Calculated properties

CH2OH on Rh(211) | RPBE//rev-vdW-DF2 (remark: the same calculation in rev-vdW-DF2 missed its lab check) | formation energy relative to CH4(g), H2O(g) and H2(g): 1.35 eV
amorphous In-Ga-Zn-O (In:Ga:Zn = 2:1:1), In atom (bonded to 6 O; 3.14 Å from the defect) at interstitial H (charge -1; as H on metal; nearest metals Zn at 1.7 Å, Zn at 1.8 Å, In at 2.1 Å, In at 3.1 Å and In at 3.3 Å) | LAK on r2SCAN geometries (remark: such values missed their lab check, which had only other elements; a learned potential made the glass; usually not the lowest form at this charge; the sign means little, as η is near 1) | ¹¹⁵In quadrupolar coupling constant C_Q: 140 MHz
W_Al at the Σ5(310)[001] STGB in RuAl (CsCl structure), 3.55 solute atoms per nm² | r²SCAN (remark: the solute's site lies off the boundary plane) | closest W-Ru approach: 2.56 angstrom | closest W-Al approach: 2.88 angstrom | shortest W–W interatomic distance: 2.98 angstrom | Bader charge qB of the W impurity: 0.90 e | GB expansion along the plane normal, referenced to the clean GB: 0.12 angstrom
undercoordinated Si atom (two bonds to O, one to Si, one dangling) near the boundary between SiO2 and the (110) surface of Si0.75Ge0.25 strained to a Si substrate, 1.4 Å into the amorphous SiO2 from interface 1, total charge 0, reaction: Si• + H2O → Si-OH + H | r2SCAN+rVV10 (remark: one path at one site in one model; the released atom ends up bonded, not free; an end point may not be fully relaxed; the path dips below its start; not checked against measurements) | energy of the final state relative to the initial state: -0.65 eV